DFT results

We ran SCAN on Ta2Nb2AsP3 [C2] and found that its density of states within about 0.4 eV of the Fermi energy is 0.186 states/eV per atom.

When ordered Hf₀.₅Zr₁.₅NbN₃ [P6̄m2] is calculated with r2SCAN+D3(BJ)-ATM, the density of states within about 0.4 eV of the Fermi energy is 0.341 states/eV per atom.